Computed values

3C-SiC:Be (F-43m, [Be] = 3.0×10²¹ cm⁻³, 6.25% of Si sites), periodic array of neutral dopants, at the undoped r2SCAN lattice, site symmetry -43m, no spin-orbit coupling | LAK on r2SCAN geometries (remark: the same calculation in HSE06 missed its lab check; another form is close in energy, and other methods may prefer it) | optical effective mass m*_opt (undoped host, rigid bands, same hole concentration) 0.768 m₀ | rigid-band unscreened plasma energy of the pristine host at equal hole density 3.30 eV
MgZnSe₂ [#115], tantalum at the zinc position (Ta_Zn), an ordered alloy | DD-RSH-CAM | r_min(Ta–Se), charge state q = 0 2.51 Å | distance of the Ta atom from the lattice site, charge 0 0.40 Å | r_min(Ta–Se), charge state q = -1 2.57 Å | distance of the Ta atom from the lattice site, charge -1 0.42 Å